compound & symmetry & case & functional & E$_{form}$ [eV per atom] \\
\hline
orthorhombic Ir$_{2}$PdGe & Immm & - & r2SCAN & -0.1 \\
orthorhombic Li$_{2}$CoN & Immm & - & r2SCAN & -0.4 \\
LiBe4H3(BH4)6 & P-4 & - & r2SCAN & -0.1 \\
hexagonal CuMoN$_{2}$ & P6$_{3}$/mmc & - & r2SCAN & -0.1 \\
monoclinic Sr$_{3}$AlWN$_{5}$ & P2$_{1}$ & - & r2SCAN & -1.2 \\
monoclinic TaNF$_{2}$ & P2$_{1}$/m & - & r2SCAN+rVV10 & -2.6 \\
orthorhombic ZnInTe & Amm2 & - & r2SCAN+rVV10 & -0.3 \\
Mg3In4Te9 & C2 & - & r2SCAN+rVV10 & -0.6 \\
monoclinic ZnInGeN$_{3}$ & Cc & - & r2SCAN & -0.2 \\
tetragonal Co$_{8}$Pd & I4/mmm & - & r2SCAN & 0.0 \\
tetragonal Na$_{2}$RhH$_{2}$ & I4/mmm & - & r2SCAN+rVV10 & -0.1 \\
In2GeS & I-42d & - & r2SCAN+rVV10 & -0.3 \\
monoclinic MgMn$_{2}$Rh$_{2}$P$_{4}$ & P2$_{1}$/m & - & r2SCAN+rVV10 & -0.6 \\
MgTi(BO3)2 & R-3 & - & r2SCAN & -2.9 \\
orthorhombic Th$_{2}$BeSi & Amm2 & - & r2SCAN & -0.4 \\
orthorhombic RbNdNb$_{2}$O$_{6}$ & Pmma & treated as non-magnetic & r2SCAN & -2.9 \\